Calculated properties

We ran DFT-r2SCAN on a Si substitutional on C (SiC) (site 1 of 6) in trigonal Ta2Mo3CrC6 in P3m1, no. 156 (substituted fraction x = 1/24) and found that its substitution energy is 3.02 eV.
We ran DFT-HSE06 on a Cu substitutional on Ir (CuIr) (6-fold site) in cubic Mn4Ir7Ge6 in Im-3m, no. 229 (substituted fraction x = 1/14) (remark: not the ground state; doubtful: it includes the strain energy of another functional's geometry) and found that its substitution energy is 2.20 eV.
When W substituting for Sc in Mg6LaSc in P4/mmm (1 in 4) is calculated with DFT-r2SCAN, the substitution energy is 3.39 eV.
When a Zn substitutional on Sc (ZnSc) in AlB2-type ScB2 in P6/mmm, no. 191 (substituted fraction x = 1/8) is calculated with vdW-DF3-opt1 (remark: doubtful: it includes the strain energy of another functional's geometry), the substitution energy is 3.65 eV.
We ran DFT-r2SCAN on a Cu substitutional on Zn (CuZn) in monoclinic Au3Ag2Zn2 in C2/m, no. 12 (substituted fraction x = 1/8) and found that its substitution energy is 0.40 eV.
We ran DFT-HSE06 on a Ni substitutional on Ag (NiAg) (next to 6 Al and 3 Y) in trigonal YAgAl in P31m, no. 157 (substituted fraction x = 1/9) (remark: doubtful: it includes the strain energy of another functional's geometry) and found that its substitution energy is -0.75 eV.
When a Mg substitutional on In (MgIn) in cubic PdCu4In in F-43m, no. 216 (substituted fraction x = 1/4) is calculated with PET-MAD-S 1.6 (machine-learned potential), the substitution energy is -0.46 eV.
When a Pd substitutional on Pt (PdPt) in tetragonal ZrPtIn5 in P4/mmm, no. 123 (substituted fraction x = 1/4) is calculated with mBEEF (remark: doubtful: it includes the strain energy of another functional's geometry), the substitution energy is 0.09 eV.
When Te substituting for Zn in ZnWO4 in P2/c (1 in 4) is calculated with r²SCAN+D3(BJ)-ATM, the substitution energy is 5.43 eV.
When Re substituting for Sn in Cu2ZnSnS4 in I-42m (1 in 5) is calculated with DFT-r2SCAN, the substitution energy is 1.62 eV.
We ran DFT-r2SCAN on Sb substituting for Ge (site 2 of 7) in Ge7SSe3Te3 in Cm (1 in 28) and found that its substitution energy is 0.81 eV.
When a Ge substitutional on C (GeC) (next to 1 Nb and 3 Ta) in trigonal Ta2NbSiC4 in P3m1, no. 156 (substituted fraction x = 1/16) is calculated with DFT-HSE06 (remark: doubtful: it includes the strain energy of another functional's geometry), the substitution energy is 2.56 eV.